Computed values

Formula	Space group	Case	Functional	Remark	Result
cyclo[C(C(CH2)(CH3))CH(O)CHC(CH2)CHCH]* → cyclo[C(C(CH2)2)CH(O)CHC(CH2)CHCH]* + H* on Ru(0001)	-	-	r2SCAN+rVV10//rev-vdW-DF2	the same calculation in rev-vdW-DF2 missed its lab check	transition-state energy relative to the adsorbed reactant 0.09 eV
Zn-doped InAs (F-43m, 6.25% of In sites substituted, 1.1×10²¹ cm⁻³)	-	ordered doping with neutral centers, lattice parameters constrained to undoped r2SCAN+rVV10 values, excluding spin-orbit coupling	LAK on r2SCAN geometries	not checked against measurements	p/NA 1
atomic H adsorbed on hydroxylated α-Al2O3(0001), with 15.3 bridging OH per nm²	-	areal density of adsorbates: 0.73 nm⁻²	r2SCAN+rVV10	not checked against measurements	E_slab+ads − E_slab − E_ads,free -0.16 eV; energy of adsorption from half an isolated H2 molecule 2.17 eV
Cu	Fm-3m	O interstitial defect (O_{i}), in the lowest-energy configuration along its migration path	PBEsol	this method missed its lab check	one third of the trace of the isotropic elastic dipole tensor, Tr(P)/3 (positive if the defect expands the lattice) 11.4 eV
Zr4Al3	P6/mmm	-	LAK	not checked against measurements	(ρ₀λ)_a, constant mean free path 24.1 ×10⁻¹⁶ Ω m²; ρ₀λ product along c (constant mean free path approximation) 12.6 ×10⁻¹⁶ Ω m²; (ρ₀λ)_avg, average over transport directions, constant mean free path 18.5 ×10⁻¹⁶ Ω m²
an O vacancy holding one H in amorphous In-Ga-Zn oxide (In:Ga:Zn = 1:3:2)	-	charge +1, with H bonded to Ga at 1.67 Å, Ga at 1.74 Å, and 2.77 Å from the nearest O	r2SCAN	a learned potential made the glass; this method's wavenumbers just missed their lab check	highest hydrogen mode frequency, harmonic 1688 cm^-1; Bader charge of H -0.45 e
hexagonal La2O3	-	oxygen divacancy (VO–VO), charge -2, spin 1, on the O site with 6 La at a mean 2.73 Å and the O site with 4 La at a mean 2.39 Å, about Cs symmetry, nucleus: La with 7 O at 2.32 to 2.74 Å, 6.64 Å from the atom with the most spin, mean of 2 alike	r2SCAN on HSE06 geometries	hardly checked against measurements for such a metal; the orbital term is left out, and may be large; the isotropic part lacks core polarization	isotropic part of the ¹³⁹La hyperfine tensor 9.10 MHz; anisotropic ¹³⁹La hyperfine coupling constant b (A∥ = a + 2b) -0.17 MHz
antiparallel-stacked SnS2 bilayer in the AbC AcB configuration	-	stacking listed bottom to top, anions in uppercase	LDA	not checked against measurements	d_int (distance between the layers' facing atomic planes) 2.772 Å; potential step (top vacuum minus bottom vacuum) 26.4 mV; interlayer shear mode (SM) frequency for rigid layers 23.0 cm^-1; rigid-layer breathing mode frequency 34.5 cm^-1; average electrostatic potential at the top-layer atoms relative to the bottom-layer atoms 27.2 mV
monoclinic HfO2	-	Hf-site La (LaHf), ground-state structure at each charge state q	HSE06	not checked against measurements	relaxation volume ΔV_rel of the -1 charge state, Fermi energy at the valence band edge 14.3 Å^3; trace of the relaxation volume tensor for q = -1, EF at the CBM 14.3 Å^3; dE_f/dε_∥ ((001) biaxial strain, tension positive, charge state -1, EF = E_VBM) -286 meV/%; formation energy strain slope, uniaxial tension ∥ [100], q = -1, EF − E_VBM = 0 -119 meV/%
model native oxide of W: a-WO3, 4.1 OH nm⁻²	-	H2 adsorbed on a full inhibitor layer of (dimethylamino)trimethylsilane (bound by SiMe3(NMe2) + H* → SiC3H9* + C2H7N; 2.7 per nm²), A = 1.46 nm², P = 10 Pa	transition-state theory on r2SCAN+rVV10	this method missed its lab check on layers' densities and losses; one patch of a glass that a learned potential made	log₁₀ of the equilibrium fractional surface coverage of the undissociated molecule at 250 °C, reactions excluded -7.9
clean NiSi(010) (Pnma setting, b the shortest axis)	-	Si atom (bonded to 3 H and N, and to 2 Ni of the surface) of intact adsorbed trisilylamine, adsorbed at an areal density of 0.89/nm²	PBEsol ΔSCF on r2SCAN+rVV10 geometries	its lab check passed, but had no case like this; the thin slab distorts; the surface is metastable, as it has a lower form; partly dissociated, with a bond stretched by over 18%; at best metastable, as a reacted form is lower	Si 2p3/2 BE (vs. EF, one-point calibration to experiment) 101.08 eV; Si 2p3/2 BE shift from the substrate signal 1.31 eV
gaseous CrMe2	-	name: dimethylchromium	ωB97M-V//ωB97X-D3(BJ)	spin-contaminated	positive-ion energy change on relaxing from the neutral's geometry (ion undergoes rearrangement) -1.81 eV; ΔE for anion relaxation from the neutral equilibrium structure -0.53 eV
(1,5-cyclooctadiene)(ethylcyclopentadienyl)iridium adsorbed on Ir(111), with a quarter layer of O in fcc hollows (2×2)	-	coverage 0.98 per nm², intact	r2SCAN+rVV10	-	E_def(surface) 0.12 eV; adsorbate contribution to the deformation energy 1.38 eV; adsorbate-surface interaction energy E_int at the adsorbed geometry -3.24 eV; nonlocal correlation contribution to the adsorption energy (dispersion) -1.09 eV
amorphous InGaZnO4 (cooled at 270 K/ps)	-	O atom (of a hydroxyl; neighbours Ga at 1.92 Å (which has 4 O), Ga at 2.12 Å (5 O), Zn at 2.28 Å (5 O); H at 1.014 Å; 1.01 Å from the defect) at interstitial H (charge -1; as a hydroxyl; nearest metals Ga at 2.5 Å, Ga at 2.6 Å, Zn at 2.6 Å, In at 2.7 Å and Ga at 2.8 Å)	LAK on r2SCAN geometries	such values missed their lab check; a learned potential made the glass; it may ionize in a larger cell; metals trap two of the electrons, and in HSE06 such forms are almost never as stable as charge +1; includes a lasting rearrangement of the glass; the sign means little, as η is near 1	C_Q(¹⁷O) 3.96 MHz; EFG tensor asymmetry 0.95
gaseous SiMe3(OiPr)⁺	-	doublet, cation of: isopropoxytrimethylsilane	ωB97X-D3(BJ)	-	shortest central atom–ligand distance d(Si–C) 1.835 Å; largest Si–C separation between centre and ligand 2.152 Å; distance between Si and O 1.603 Å; C-Si-C bond angle (min.) 102 deg; ∠(C–Si–C)_max 120 deg; smallest C–Si–O valence angle 95 deg
gaseous tBu-dad	-	name: 1,4-di-tert-butyl-1,4-diazabutadiene	B2GP-PLYP-D3(BJ)//ωB97X-D3(BJ)	-	first vertical ionization energy 9.16 eV; adiabatic electron affinity 0.10 eV
gaseous ZrHF2	-	name: difluorohydridozirconium	r2SCAN-D4//ωB97X-D3(BJ)	not checked against measurements	first vertical ionization energy 8.06 eV; IE_ad 7.67 eV; EA_vert 0.65 eV; adiabatic electron affinity 0.85 eV; anion vertical electron detachment energy (VEDE) 0.91 eV
gas-phase reaction Sc(N(CH3)2)3 → Sc(CH3NCH2)(N(CH3)2) + HN(CH3)2	-	-	CCSD(T)//PBE0-D3(BJ)	not checked against measurements	ΔH_rxn at 298 K 255.6 kJ mol⁻¹
gaseous InCl2(Me-amd)⁻	-	doublet, anion of: dichloro(N,N'-dimethylacetamidinato)indium	ωB97X-D3(BJ)	-	maximum Cl-In-N angle 147 deg; ∠N–In–N 56 deg
the aqueous equilibrium [MoO3(O2)]²⁻ + H2O2 ⇌ [MoO2(O2)2]²⁻ + H2O	-	ligand, in any protonation state: peroxide	ωB97M-V/C-PCM//B3LYP-D4 with no outer waters	not checked against measurements, and ωB97M-V/SMD's mean absolute error on binding constants is 8.1 log units	logarithmic equilibrium constant log K at 25 °C 5.4
zinc blende GeSi	F-43m	Ge-site Re (ReGe), modeled as ordered, charge state q = -1, no phonon scattering by electrons or holes	PBEsol (partly with r2SCAN force constants) + T-matrix and Boltzmann transport	the same calculation in r2SCAN missed its lab check on dopants that give free carriers; the real, disordered material conducts heat much less well	lattice thermal conductivity at 300 K for a defect concentration of 1 × 10¹⁷ cm⁻³ 108 W/mK; phonon thermal conductivity at 300 K and a defect density of 1 × 10¹⁸ cm⁻³ 104 W/mK; lattice thermal conductivity at 300 K for a defect concentration of 1 × 10¹⁹ cm⁻³ 81.9 W/mK; kph (300 K, defect conc. 1e20 cm⁻³) 43.2 W/mK; phonon heat conductivity for 1 × 10²¹ defects per cubic centimeter at 300 K 15.5 W/mK
gaseous pentakis(dimethylamido)niobium (Nb(NMe2)5)	-	Nb atom (bonded to 5 N), single molecule in vacuum	RPBE ΔSCF on r2SCAN+rVV10 geometries	its lab check passed, but lacked some of these elements; its calibration, in a metal, may not carry over; less sure for a transition metal in a compound	Nb 3d5/2 binding energy (referenced to the vacuum level, calibrated to one measured line) 209.82 eV
clean Mo(110) surface	-	reaction [C4H9S]* + MoCl5 → Cl* + [C4H9S]MoCl4* at a full inhibitor layer of butanethiol (bound by BuSH → C4H9S* + ½ H2; 5.9 per nm²), less one molecule per cell,, A = 1.54 nm², P = 10 Pa	transition-state theory on rev-vdW-DF2//r2SCAN+rVV10	not checked against measurements; from a constrained structure, not a true saddle; the top may be a constrained point on the way into the layer; with estimated vibrations	log10 of the reactive sticking probability at 400 °C 0.0
the gas-phase dissociation SiH2(PMe3) → SiH2 + PMe3	-	-	PBE0-D3(BJ)//ωB97X-D3(BJ)	not checked against measurements	bond dissociation energy D_0 1.90 eV